formula & symmetry & case & functional & remark & result \\
\hline
RuRhCo & I4mm & (1 1 0) facet, thickness t = 9.3 Å & HSE06 & - & D(E) averaged from about 0.2 eV below to about 0.2 eV above E$_{F}$ 0.578 states/eV per atom; spin polarisation near the Fermi level -12.91 %; maximum spin magnetic moment on a single atom 2.239 μ_B \\
In3AsS2 & Immm & neutral S vacancy, 30-atom cell & HISS & - & D(E) averaged from about 0.4 eV below to about 0.4 eV above E$_{F}$ 0.215 states/eV per atom \\
Zn$_{3}$S$_{2}$Te & Cc & - & PBEsol & - & calculated largest spacing between adjacent energy levels near the Fermi level 1.492 eV; calculated energy of the lowest unoccupied state relative to the highest occupied state 1.492 eV \\
Pb$_{5}$CdS$_{6}$ & P$\bar{3}$m1 & (10$\bar{1}$0) facet, thickness t = 7.1 Å & LDA & - & ionization energy 5.3 eV \\
W2S3Te & Cm & sheet, 1 layer & r2SCAN+D3(BJ) & - & average nearest-neighbor distance 2.454 angstrom; height difference Δz between the highest and lowest atoms 3.496 angstrom; a 3.260 angstrom; lattice constant b 5.608 angstrom \\
Ca$_{3}$MgN & Pm$\bar{3}$m & bismuth-on-magnesium substitution, substitution level 1/8 & vdW-DF-cx & - & D(E) averaged from about 0.4 eV below to about 0.4 eV above E$_{F}$ 0.664 states/eV per atom \\
SnZnGe2O6 & R3 & neutral Sn vacancy, 40-atom cell, from the pure elements & HSE06 & doubtful: it includes the strain energy of another functional's geometry & formation energy E$_{f}$ -3.4 eV \\
TaAu$_{4}$ & I4/mmm & (1 1 0) facet, thickness t = 8.2 Å & r2SCAN & - & E$_{vac}$ − E$_{F}$ 4.8 eV \\